At the DFT-PBEsol level, GaMgO4Sc in R3m, no. 160 (+3% biaxial strain in the (0001) plane) shows a mean electron effective mass of 0.41 m_e.

According to rev-vdW-DF2, Ge2STe in Cm has a mean electron effective mass of 0.18 m_e.

At the DFT-PBEsol level, MoSe2Te2W in P3m1, no. 156 shows a mean electron effective mass of 0.45 m_e.

At the DFT (LDA) level, Ge2SbScTe5 in P3m1, no. 156 shows a mean electron effective mass of 0.32 m_e.

At the DFT (r2SCAN) level, rhombohedral Al4C3 in R-3m (+3% biaxial strain in the (0001) plane) shows a mean electron effective mass of 0.32 m_e.

At the DFT-PBEsol level, F3Lu in P-3c1, no. 165 (+2.4% uniaxial strain along [0001]) (remark: doubtful) shows a mean electron effective mass of 0.42 m_e.

According to DFT-PBE, hexagonal La2O2S (remark: doubtful) has a mean electron effective mass of 1.01 m_e.

At the DFT (r2SCAN) level, Al2BiO8Ta in P2, no. 3 shows a mean electron effective mass of 0.65 m_e.